Simulation summary

Li$_{3}$Al$_{2}$As$_{2}$ in C2/m
functional: GGA-PBEsol
⟨d$_{NN}$⟩ (As site, 8-fold coordination): 2.748 angstrom